First-principles data

- Ta2MoN3 (space group P-6m2), (11-20) surface, 4.4 Å film: HISS work function 4.12 eV
- tetragonal ZrTi3Ge2(100) surface (space group No. 107), t_film = 5.6 Å: r2SCAN+SOC work function 3.76 eV
- hexagonal TiCu3 (space group No. 194), Cu-site Zn (Zn_Cu), 1/18 substitution: HISS electronic DOS in a window of about ±0.4 eV centered on the Fermi energy 0.561 states/eV per atom
- rhombohedral Ga5PAs3Sb(11-20) surface (space group No. 160), t_film = 8.1 Å: GAM VBM depth below vacuum 4.86 eV
- CuIn5S4Se4 (space group P-42m), P substituting for Se, 1 in 8: r²SCAN lattice parameter along the a axis 5.691 Å, c lattice constant 11.35 Å, average nearest-neighbor distance at the 3-coordinate dopant site 2.504 Å, change in average atomic volume -0.785 %
- Tl4ZrTe4 (space group C2/m), (110) surface, 4.0 Å film: DFT-LDA VBM depth below vacuum 4.49 eV
- ScAg2Zn (space group Cmcm), (010) surface, 10.2 Å film: r²SCAN mean NN distance 2.748 Å, film thickness measured between the outermost atomic centers 8.081 Å, minimum atomic pair distance r_min 2.693 Å
- monoclinic NbTeSeI2 (space group No. 12), 2D slab, 1L: DFT-LDA theoretical electronic band gap 1.09 eV
- La2Cu3Ga4Al (space group P-4m2), neutral La-on-Ga antisite (site 1 of 3), 30-atom cell: r2SCAN+SOC electronic DOS in a window of about ±0.4 eV centered on the Fermi energy 0.422 states/eV per atom
- trigonal Ba2MgSn6(11-20) surface (space group No. 164), t_film = 6.9 Å: r2SCAN+D3(BJ)-ATM γ_surf 0.65 J/m2
- rhombohedral GaAl2BAs4 (space group No. 160), Ga-site Si (Si_Ga), 1/4 substitution: GGA-PBEsol theoretical largest energy gap near the Fermi level 0.448 eV, theoretical electronic gap between occupied and empty levels 0.000 eV
- monoclinic Y2Zn5Si (space group No. 11), neutral Zn-site vacancy (V_Zn) (5-fold site), 32-atom supercell: r²SCAN electronic DOS in a window of about ±0.4 eV centered on the Fermi energy 0.367 states/eV per atom
- Pt6Al8Si (space group R-3): r²SCAN ρ 9.901 g/cm³, mean NN distance 2.511 Å, lattice parameter along the a axis 7.252 Å, c lattice constant 15.63 Å, average distance between Al and its 11 nearest neighbours 2.792 Å
- orthorhombic In3GaP2As2 (space group No. 42): vdW-DF-cx theoretical largest energy gap near the Fermi level 0.256 eV, theoretical electronic gap between occupied and empty levels 0.256 eV
- LaPbO2Cl (space group P21/m): r²SCAN ΔHf -2.59 eV/atom
- monoclinic InBiS (space group No. 12), 2D slab, N = 2 layers: HSE06+D3 theoretical electronic band gap 1.57 eV
- WIrRh, (010)-oriented film, ca. 9 Å thick, in the ordered crystal's own setting, outermost Ir sites occupied by Co: GGA-PBEsol electronic DOS in a window of about ±0.2 eV centered on the Fermi energy 1.094 states/eV per atom, electron spin polarization in an energy window around EF -24.29 %, max. atomic spin moment ms 1.262 μB
- monoclinic HfTaV2S8 (space group No. 10), 2D slab, 1L: rev-vdW-DF2 work function 5.76 eV
- AlIn2GaSe2S2 (space group Cm): SCAN+rVV10 hole effective mass (harmonic mean over directions) 0.362 mₑ
- 4Hb-TaS2, S-site Sb (Sb_S) (site 1 of 2), 1/24 substitution: OFR2 (remark: doubtful: it includes the strain energy of another functional's geometry) energy of substitution 2.23 eV
- monoclinic Pt5Al(100) surface (space group No. 12), t_film = 11.5 Å: DFT-LDA work function 5.71 eV
- cubic HfCrFeAl (space group No. 216), neutral interstitial B (B_i), 32-atom supercell: HSE (remark: doubtful) theoretical largest energy gap near the Fermi level 0.425 eV, theoretical electronic gap between occupied and empty levels 0.425 eV, total magnetization of the cell 21 μB, max. atomic spin moment ms 3.629 μB
- monoclinic MnFeSe2F2 (space group No. 6): TM magnetic moment per atom 1.16 μB per atom
- LaIrAl3 (space group I4mm), (100) surface, 8.6 Å film: BLYP work function 3.46 eV